Computed values

Compound; Space group; Theory; Remark; Formation energy from the elements [eV atom⁻¹]
Fr₂K₂OBr₂; I4/mmm; r²SCAN+D3(BJ)-ATM; -; -1.8
Rh₅Al; P4/mmm; LAK; -; -0.3
Cu2InAlTe4; I-4; DFT-r2SCAN; -; -0.4
Ga₅AlAs₆; P31m; r²SCAN-L; doubtful: it includes the strain energy of another functional's geometry; -0.4
lanthanum diarsenide; P2₁/m; DFT-HSE06; -; -1.1
Ni₄Mg₃In₅; P-43m; SOGGA; -; -0.1
NiAuTe; P4/nmm; DFT (LDA); doubtful: it includes the strain energy of another functional's geometry; 0.1
Mn2Hg2STe3; R3m; MACE-MPA-0 (machine-learned potential); -; -0.2
Be₂Sn₂P₃As; C2; DFT (LDA); doubtful: it includes the strain energy of another functional's geometry; -0.2
NaKInGaF6; F-43m; DFT (LDA); -; -2.7
AgRbBi₂S₄; C2; PET-OMAD-S (machine-learned potential); -; -0.4
BaZnNiGa; R3m; MACE-MPA-0 (machine-learned potential); -; -0.3
AuSi; Pnma; DFT-r2SCAN; -; 0.1
BaCF; C2/m; WC; doubtful: it includes the strain energy of another functional's geometry; -1.9
TiTaGe; I4/mmm; DFT-PBEsol; -; -0.5
Li₂MgSnSe₂Te₂; C2; DFT-PBEsol; -; -0.8
MgIrSb; F-43m; DFT-HSE06; -; -0.5
Cd₃Zn₂S₃Se₂; R3m; DFT-PBEsol; -; -0.6
ScNaTe₂; R3m; DFT-r2SCAN; -; -1.3
ZrTe₂S; P2₁/m; r²SCAN+D3(BJ); -; -1.0
TiPtGe; P-6m2; r²SCAN+rVV10; -; -0.8
ScZr₄; I4/m; DFT-r2SCAN; -; 0.0
La₂Zn₂AsSbO₂; P4mm; MACE-MPA-0 (machine-learned potential); -; -1.9
RbLuRuH₆; F-43m; PET-OMAD-S (machine-learned potential); -; -0.2